With DFT-LDA, we obtain for ordered In0.6Ga0.2Al0.2As (R3m, no. 160) a ΔE_f of -0.25 eV atom⁻¹.
With DFT-LDA, we obtain for LaNaOSe (P4/nmm) (on the lattice of LaAgOSe) a calculated minimum vertical band gap of 2.811 eV.